InGaZnO4 in the amorphous phase, O atom (bonded to 1 In and 3 Zn; 3.52 Å from the defect) at an O vacancy holding one H (charge -1; as H on metal; the missing O was bonded to 1 In, 1 Ga and 1 Zn; nearest metals In at 1.6 Å, Ga at 1.7 Å, Zn at 2.5 Å, Zn at 2.7 Å and Ga at 3.7 Å) by HSE06 on r²SCAN geometries (remark: such values missed their lab check; a learned potential made the glass; metals trap two of the electrons, and in HSE06 such forms are almost never as stable as charge +1) → ¹⁷O quadrupole coupling C_Q (eQV_zz/h) 1.54 MHz